crystal, case, theory, remark, result
reaction TiHCpCl2* + H* → TiCpCl2* + H2* on Al-terminated γ-TiAl(110), -, RPBE//rev-vdW-DF2, this method puts whole depositions too far uphill; may include the slab's own magnetism, reaction energy (each species adsorbed separately) 0.55 eV
amorphous InGaZnO4 (cooled at 270 K/ps), "Zn atom (bonded to 4 O at 1.89 to 2.09 Å), defect-free, quenched sample 3", LAK on r²SCAN geometries, such values missed their lab check; a learned potential made the glass, quadrupole coupling C_Q of ⁶⁷Zn 21.6 MHz
isolated slab with 8 metal-atom layers built from bulk ferroelectric Pca21 ZrO₂ in the (110) orientation, "c as the polar axis, uptake of 4 H₂O per surface in a 37 Å² cell", LDA on r²SCAN+rVV10 geometries, the same calculation in r2SCAN+rVV10 missed its lab check, "surface energy (mean of both faces, relative to the crystal and free H2O at 0 K) -1.1 J/m2; energy change from the bare film (per H2O taken up, negative if favorable) -1.664 eV"
O at an interstitial site in amorphous In-Zn oxide (In:Zn = 2:1 at. ratio), "charge -2, as an oxide ion, with O bonded to Zn at 1.97 Å, Zn at 2.06 Å, In at 2.17 Å, In at 2.19 Å", r²SCAN, a learned potential made the glass, "highest harmonic wavenumber of the defect's atoms, with the host held 528 cm-1; Bader charge of that O -1.30 e"
amorphous In-Ga-O with In:Ga = 3:1, "O atom (bonded to 4 In at 2.07 to 2.30 Å), quenched, defect-free, sample ID 1", LAK on r²SCAN geometries, such values missed their lab check; a learned potential made the glass, quadrupole coupling C_Q of ¹⁷O 3.16 MHz
reaction Ru(C6H6)* → Ru(cyclo[CCHCHCHCHCH])* + H* on Ru(0001), -, rev-vdW-DF2, this method puts whole depositions too far uphill, reaction energy (each species adsorbed separately) -0.22 eV
gaseous LaI2(OH), name: hydroxodiiodolanthanum, ωB97M-V//ωB97X-D3(BJ), -, La 5d share of the extra electron's orbital in the relaxed anion 46 %; La 6s share of the extra electron's orbital in the relaxed anion 41 %; share of the extra electron's orbital in the relaxed anion that lies outside the free atoms' occupied shells 12 %; root-mean-square radius of the extra electron's orbital in the relaxed anion 2.4 Å
non-defect In-O bond near the interface of a-InGaZnO₄ covered by a-Al₂O₃, "2.0 Å into the amorphous InGaZnO4 from interface 1, total charge 0, reaction: In-O + H2 → In-H + H-O", r²SCAN, one path at one site in one model; the bonds that change differ from those named; only H's modes are counted; not checked against measurements, zero-point correction to the forward barrier (with hydrogen) -0.030 eV; zero-point correction to the forward barrier (with deuterium) -0.021 eV; zero-point correction to the reverse barrier (with hydrogen) -0.127 eV; zero-point correction to the reverse barrier (with deuterium) -0.090 eV; zero-point correction to the reaction energy (with hydrogen) 0.097 eV; zero-point correction to the reaction energy (with deuterium) 0.068 eV